Computed values

* solid Ru(C4H6)(CO)3 (C4H6 has SMILES C=CC=C), molecular crystal, space group Pnma, 4 formula units per primitive cell, hypothetical packing copied from the Fe analogue: r²SCAN+rVV10//rev-vdW-DF2 (remark: the same calculation in rev-vdW-DF2 missed its lab check on differences between like compounds) sublimation energy at 0 K without ZPE 80.0 kJ mol⁻¹, latent heat of sublimation at 298 K 74.6 kJ mol⁻¹
* sublimation 1/2 Ga2(C7H10F6NO2)2(Me)4(s) → GaC9F6H16NO2(g) (C7H10F6NO2 has SMILES COCCNCC([O-])(C(F)(F)F)C(F)(F)F), molecular crystal, space group P21/c, 2 formula units per primitive cell, hypothetical packing copied from the In analogue: r²SCAN+rVV10//rev-vdW-DF2 (remark: the same calculation in rev-vdW-DF2 missed its lab check on differences between like compounds; the molecule's bonds changed as the crystal relaxed, so its structure may be wrong; the molecule's bonding changes as it leaves the crystal) sublimation energy at 0 K without ZPE 124.4 kJ mol⁻¹, estimated sublimation enthalpy ΔH_sub at 298 K (static ΔE_sub − 2RT) 119.5 kJ mol⁻¹
* solid Mo(C20H30Si)H2 (C20H30Si has SMILES Cc1c(C)c(C)[c-]([Si](C)(C)[c-]2c(C)c(C)c(C)c2C)c1C), molecular crystal, space group P-1, 4 formula units per primitive cell, hypothetical packing copied from the W analogue: r²SCAN-D4//rev-vdW-DF2 (remark: the same calculation in rev-vdW-DF2 missed its lab check on differences between like compounds) sublimation energy at 0 K without ZPE 116.8 kJ mol⁻¹, estimated sublimation enthalpy ΔH_sub at 298 K (static ΔE_sub − 2RT) 111.8 kJ mol⁻¹, ΔE_disp (D4 part of the static sublimation energy) 81.7 kJ mol⁻¹
* solid Zr(C5H5)(NMe2)2Cl, molecular crystal, space group P21/c, 4 formula units per primitive cell, hypothetical packing copied from the Ti analogue: rev-vdW-DF2 (remark: this method missed its lab check on differences between like compounds; this functional's sublimation energies depend on the pseudopotentials) sublimation energy at 0 K without ZPE 98.1 kJ mol⁻¹, estimated sublimation enthalpy ΔH_sub at 298 K (static ΔE_sub − 2RT) 93.1 kJ mol⁻¹, rigid-molecule static sublimation energy (in-crystal molecular geometry) 104.1 kJ mol⁻¹, energy of the gas-phase optimised molecule relative to the isolated molecule in its crystal conformation -6.0 kJ mol⁻¹
* Ir(CH3COCHCOCH3)3 in solid form, molecular crystal, space group P21/c, 4 formula units per primitive cell, hypothetical packing copied from the Cr analogue: r²SCAN-D4//rev-vdW-DF2 (remark: the same calculation in rev-vdW-DF2 missed its lab check on differences between like compounds) sublimation energy at 0 K without ZPE 139.1 kJ mol⁻¹, latent heat of sublimation at 298 K 132.2 kJ mol⁻¹, ΔE_disp (D4 part of the static sublimation energy) 83.5 kJ mol⁻¹
* sublimation 1/2 Ga2(C4H7O2)2(Et)4(s) → GaC8H17O2(g) (C4H7O2 has SMILES CC(=O)C(C)[O-]), molecular crystal, space group P-1, 2 formula units per primitive cell, hypothetical packing copied from the Al analogue, an ordered model of a disordered crystal: rev-vdW-DF2 (remark: this method missed its lab check on differences between like compounds; this functional's sublimation energies depend on the pseudopotentials) sublimation energy at 0 K without ZPE 117.2 kJ mol⁻¹, estimated sublimation enthalpy ΔH_sub at 298 K (static ΔE_sub − 2RT) 112.2 kJ mol⁻¹
* solid W(C6H5O)6 (C6H5O has SMILES [O-]c1ccccc1), molecular crystal, space group P21/c, 4 formula units per primitive cell: r²SCAN-D4//rev-vdW-DF2 (remark: the same calculation in rev-vdW-DF2 missed its lab check on differences between like compounds) sublimation energy at 0 K without ZPE 198.2 kJ mol⁻¹, estimated sublimation enthalpy ΔH_sub at 298 K (static ΔE_sub − 2RT) 193.3 kJ mol⁻¹, ΔE_disp (D4 part of the static sublimation energy) 137.5 kJ mol⁻¹
* solid Zr(C9H13)(C5H5)Cl2 (C9H13 has SMILES CCCCc1ccc[cH-]1), molecular crystal, space group Pna21, 4 formula units per primitive cell: PBE0-D4//rev-vdW-DF2 (remark: the same calculation in rev-vdW-DF2 missed its lab check on differences between like compounds) sublimation energy at 0 K without ZPE 113.0 kJ mol⁻¹, estimated sublimation enthalpy ΔH_sub at 298 K (static ΔE_sub − 2RT) 108.0 kJ mol⁻¹, ΔE_disp (D4 part of the static sublimation energy) 104.5 kJ mol⁻¹
* solid Hf(C14H18Si2)(NEt2)2 (C14H18Si2 has SMILES C[Si]1(C)c2ccc[c-]2[Si](C)(C)c2ccc[c-]21), molecular crystal, space group P21/c, 4 formula units per primitive cell, hypothetical packing copied from the Zr analogue: PBE0-D4//rev-vdW-DF2 (remark: the same calculation in rev-vdW-DF2 missed its lab check on differences between like compounds) sublimation energy at 0 K without ZPE 119.3 kJ mol⁻¹, estimated sublimation enthalpy ΔH_sub at 298 K (static ΔE_sub − 2RT) 114.4 kJ mol⁻¹, ΔE_disp (D4 part of the static sublimation energy) 146.2 kJ mol⁻¹
* solid In(C5H6ClO2)3 (C5H6ClO2 has SMILES CC(=O)C(Cl)=C(C)[O-]), molecular crystal, space group C2/c, 2 formula units per primitive cell, hypothetical packing copied from the Fe analogue: PBE0-D4//rev-vdW-DF2 (remark: the same calculation in rev-vdW-DF2 missed its lab check on differences between like compounds) sublimation energy at 0 K without ZPE 139.6 kJ mol⁻¹, estimated sublimation enthalpy ΔH_sub at 298 K (static ΔE_sub − 2RT) 134.7 kJ mol⁻¹, ΔE_disp (D4 part of the static sublimation energy) 160.6 kJ mol⁻¹
* the sublimation 1/2 Zn2(C8H18NO)2(Et)2(s) → ZnC10H23NO(g) (C8H18NO has SMILES CC(CC(C)(C)[O-])N(C)C), molecular crystal, space group P-1, 1 formula unit per primitive cell: r²SCAN-D4//rev-vdW-DF2 (remark: the same calculation in rev-vdW-DF2 missed its lab check on differences between like compounds) sublimation energy at 0 K without ZPE 152.8 kJ mol⁻¹, latent heat of sublimation at 298 K 149.0 kJ mol⁻¹
* solid phase of Mn(SiCl3)(CO)5, molecular crystal, space group P21/c, 8 formula units per primitive cell: rev-vdW-DF2 (remark: this method missed its lab check on differences between like compounds; this functional's sublimation energies depend on the pseudopotentials) sublimation energy at 0 K without ZPE 89.4 kJ mol⁻¹, latent heat of sublimation at 298 K 83.4 kJ mol⁻¹, rigid-molecule static sublimation energy (in-crystal molecular geometry) 91.0 kJ mol⁻¹, energy of the gas-phase optimised molecule relative to the isolated molecule in its crystal conformation -1.6 kJ mol⁻¹